4H-SiC, Fe interstitial defect ($\mathrm{Fe_{i}}$) / DD-RSH-CAM / Fe–C nearest-neighbour bond length for charge +3: 1.93 angstrom